We ran r2SCAN-D4/SMD//B3LYP-D4 on the aqueous cleavage of the Ge-Ge bond of GeH2F-GeH3 (a cluster model of germanium) by OH⁻ (3 further explicit waters, etchant at 1 mol/L, associative path) (remark: this method missed its lab check; the change with temperature is unreliable; ωB97M-V's barriers for Ge and SiGe are far above those from measured etch rates) and found that its log10 of the Eyring rate per bond in s⁻¹ (80 °C, 1 mol/L of etchant) is 1.5.